First-principles data

B2H6 adsorbed on hydroxylated hexagonal La2O3(0001), with 10.0 OH per nm², coverage 0.83 per nm², intact
functional: r²SCAN+rVV10
remark: one of several forms of this termination; the surface is metastable, as it has a lower form; at best metastable, as a reacted form is lower in r2SCAN+rVV10
net Bader charge of the adsorbate: -0.02 e
VL shift upon adsorption: 0.11 eV

NF3 precursor or reactant on an unpassivated monoclinic HfO2(-111) surface, coverage 0.76 per nm², reacted: split into NO (with O from the surface, unbound) and 3 × F (on Hf), 3 F-N bonds opened
functional: rev-vdW-DF2//r²SCAN+rVV10
remark: not checked against measurements; other products may be lower
reactive adsorption energy from the gas (negative if exothermic): -5.87 eV